N12 gives Fe4CoGa (P4/mmm) a magnetization M of 1.8 μB/atom.

TM predicts that the (100) surface of ZrNbN (P4/nmm) (6.6 Å film) has a work function Φ of 3.3 eV.

PBEsol predicts that WSiC2 (R3m) has an E_form of 0.3 eV/atom.

M11-L gives a substitutional Ga impurity at the Si site (Ga_Si) in PtAl4Si (P4/mmm) (1 in 4) a near-Fermi-level density of states (DOS, window half-width ≈ 0.4 eV) of 0.275 states/eV per atom.

HSE06 predicts that ordered Sc0.4Al0.6N (Imm2) has a theoretical widest gap in the density of states around EF of 3.904 eV and a theoretical electronic gap between occupied and empty levels of 3.904 eV.

SevenNet-0 (machine-learned potential) predicts that Mg4Mn3CdS4Te4 (Cm) has a mean atomic volume of 28 Å3/atom.

PBEsol gives a (10-10)-cut slab of MgLaCu2 (about 8 Å thick, with Co for the outermost Cu) a magnetization M of 0.2 μB/atom.

vdW-DF-cx gives a (001)-cut slab of Ba3Pd3Cu (about 15 Å thick (on the ordered crystal's own axes), with Pt for the outermost Pd) a work function Φ of 1.6 eV.

HISS predicts that the (11-20) surface of Pb2STe (R3m) (12.8 Å film) (remark: doubtful: it includes the strain energy of another functional's geometry) has an E_surf of 0.2 J m⁻².

PET-OMat-S+D3(BJ) (machine-learned potential) predicts that a 2D sheet of HfVSnS6 (Cm) (2 layers) has a cleavage energy of 0.4 J m⁻².

HSE06 predicts that a neutral F interstitial defect (F_i) in Cd4Zn4SSe7 (P3m1) (48-atom cell, from the pure elements) (remark: doubtful: it includes the strain energy of another functional's geometry) has a formation enthalpy of -1.1 eV.

r2SCANh predicts that platinum triiodide (PtI3) (C2/c) has a theoretical energy band gap of 1.0 eV.

PET-OMAD-S (machine-learned potential) predicts that Ta2V2C3 (001) (C2/m) (10.0 Å film) has an E_surf of 2.3 J m⁻².

PBEsol predicts that a neutral Nb antisite on the Al site (Nb_Al) (next to 8 Al, 3 Nb and 1 W) in TiNb2WAl12 (Cmm2) (48-atom cell) has a near-Fermi-level density of states (DOS, window half-width ≈ 0.4 eV) of 0.301 states/eV per atom.

r2SCAN predicts that YGaAl6N8 (P-42m) has a lattice constant a of 4.504 angstrom and a unit-cell parameter c of 8.978 angstrom.

rVV10 predicts that a substitutional W impurity at the Si site (W_Si) (site 2 of 2) in silicon diselenide (SiSe2) (P21/c) (1 in 8) has a ΔE_sub of 2.1 eV.

PBEsol predicts that Ti4SiC2S (11-20) (P-6m2) (4.6 Å film) has an E_surf of 2.6 J m⁻².

LDA predicts that HfNbCSn (11-20) (P63mc) (8.1 Å film) has a work function Φ of 3.7 eV.

PBEsol gives a neutral Cu antisite on the Si site (Cu_Si) in Ba3Cu3Si2 (R-3m) (32-atom cell) a near-Fermi-level density of states (DOS, window half-width ≈ 0.4 eV) of 0.471 states/eV per atom.

HSE06 gives Zr3HfTi2GeSi2 (Amm2) a near-Fermi-level density of states (DOS, window half-width ≈ 0.4 eV) of 0.423 states/eV per atom.

r2SCAN predicts that a substitutional La impurity at the Ba site (La_Ba) in rhombohedral Ba2BiTaO6 (1 in 8) has a lattice constant a of 6.148 angstrom, a unit-cell parameter c of 14.54 angstrom, an average nearest-neighbor distance at the 3-coordinate dopant site of 2.426 angstrom and a relative change in mean atomic volume of 0.583 %.

PET-MAD-S 1.6 (machine-learned potential) predicts that a substitutional Ge impurity at the Sb site (Ge_Sb) (site 3 of 3) in Ga6AlAsSb6 (Imm2) (1 in 12) has a ΔE_sub of 0.6 eV.

HSE06 gives the (010) surface of MgCdZnSe3 (Imm2) (8.3 Å film) an ionisation energy of 6.4 eV.

LDA gives the (100) surface of SrNiSi3 (I4mm) (10.4 Å film) a near-Fermi-level density of states (DOS, window half-width ≈ 0.2 eV) of 0.433 states/eV per atom.

HSE06 predicts that PtPd2Cu (110) (Cmcm) (10.8 Å film) has a work function Φ of 5.0 eV.

HSE12 predicts that Sc2Zr2O7 (010) (C2/m) (8.9 Å film) has an electron affinity χ of 2.3 eV.

r2SCAN predicts that HfTi3C2N2 (R3m) has a mean atomic volume of 10 Å3/atom.

r2SCAN+D3(BJ)-ATM gives YZn2Ga (P63/mmc) a mean atomic volume of 18 Å3/atom.

MGGAC predicts that a neutral H vacancy in SrAsH (R3m) (48-atom cell) (remark: doubtful: the moment doesn't fit the electron count, so bands are partly filled on this k-mesh) has a net spin magnetization integrated over the cell of 0.512 μB and a maximum local spin moment of 0.164 μB.

PET-OMAD-S (machine-learned potential) predicts that Sc substituting for Zr in Zr2InN (P63/mmc) (1 in 16) has a ΔE_sub of -0.3 eV.

HSE06 predicts that AuAl (100) (Pnma) (6.2 Å film) has a near-Fermi-level density of states (DOS, window half-width ≈ 0.2 eV) of 0.273 states/eV per atom.

optB88-vdW predicts that a neutral Ta vacancy (V_Ta) in Ta2ReS5Se (Cm) (36-atom cell, from the pure elements) (remark: doubtful: it includes the strain energy of another functional's geometry) has a formation enthalpy of 6.5 eV.